Computed values

amorphous TiO2 with 4.1×10¹⁴ OH/cm², reaction [C4H9S]* + MoO2Cl2 → Cl* + [C4H9S]MoO2Cl at a full inhibitor layer of butanethiol (bound by BuSH + OH* → C4H9S* + H2O; 2.7 per nm²), lateral cell area: 1.46 nm² by optB88-vdW//r²SCAN+rVV10 (remark: not checked against measurements; one patch of a glass that a learned potential made) → reaction energy from the separated reactants to the separated products 0.29 eV
gas-phase reaction Co(dmae)2 → Co(dmae) + dmae, dmae: 2-dimethylaminoethoxo by ωB97M-V//PBE0-D3(BJ) (remark: not checked against measurements) → bond dissociation enthalpy at 298 K 473.0 kJ/mol, reaction Gibbs free energy at 298 K and 1 bar 400 kJ/mol, reaction Gibbs free energy at 500 K and 1 bar 350 kJ/mol, reaction Gibbs free energy at 700 K and 1 bar 300 kJ/mol
oxygen interstitial in the subsurface region of PtSi(011) (Si-terminated), axes b < a < c, the most weakly bound atom of an adsorbed layer of 10.1 O atoms/nm² (8 per cell), with the others left on the surface, most stable site up to 2.37 Å deep by r²SCAN+rVV10 on rescaled rev-vdW-DF2 geometries (remark: the same calculation in rev-vdW-DF2 missed its lab check on pure metals; a host atom moved far off its site; metastable, as a structure with a displaced host atom lies over 1 eV lower; reference state: metastable, as a structure with a displaced host atom lies over 1 eV lower) → energy with respect to surface-adsorbed O -0.41 eV
Ta(CH3OH)(CH3O)2N* on the N-terminated ε-TaN(10-11) surface by rev-vdW-DF2 (remark: this method missed its lab check) → energy of formation from Ta(s), CH4(g), H2O(g), NH3(g) and H2(g) -2.67 eV
bare TiN(100) surface, Cl atom (bonded to Mo, and to Ti of the surface; one of 4 alike) of intact adsorbed MoCl5, adsorbed at an areal density of 0.86/nm² by r²SCAN ΔSCF on r²SCAN+rVV10 geometries (remark: its lab check passed, but had no case like this; may be in another magnetic state) → Cl 2p3/2 core-electron binding energy (CEBE) from EF on a scale anchored to one measured line 198.61 eV
amorphous Ga-Zn oxide (Ga:Zn = 1:2), O atom (bonded to 1 Ga and 2 Zn; 1.59 Å from the defect) at an O vacancy holding two H (charge +2; as one H on metal and a hydroxyl; the missing O was bonded to 2 Ga and 1 Zn; nearest metals Ga at 1.8 Å, Ga at 1.9 Å, Zn at 2.3 Å, Zn at 2.7 Å and Zn at 3.6 Å) by r²SCAN (remark: such values missed their lab check; a learned potential made the glass) → nuclear quadrupole coupling constant C_Q of ¹⁷O 3.47 MHz, asymmetry ηQ of the quadrupole coupling tensor 0.26
amorphous In-Ga-Zn oxide (In:Ga:Zn = 1:1:2), In atom (bonded to 5 O; 2.76 Å from the defect) at interstitial H (charge +1; as a hydroxyl; nearest metals Zn at 2.5 Å, Zn at 2.6 Å, In at 2.8 Å, Zn at 2.8 Å and Zn at 2.9 Å) by r²SCAN (remark: not checked against measurements; a learned potential made the glass; without the cell's charged background, about 0.2 eV higher per unit of positive charge; with the core hole its sign may differ) → In 1s binding energy shift without final-state effects, relative to the In average in the defect-free film 0.24 eV, initial-state chemical shift of the In 1s XPS binding energy from the same atom's defect-free value 0.35 eV
tetragonal rutile tin dioxide, point defect Na_Sn, optimal growth conditions for doping, Na at -2.42 eV and Sn at -3.41 eV on a chemical-potential scale where the pure elements are 0 by r²SCAN with HSE06 band edges (remark: not checked against measurements) → formation energy at the VBM for charge state 0 7.07 eV, formation energy at the VBM for charge state -1 8.08 eV, formation energy with the Fermi level at midgap 6.65 eV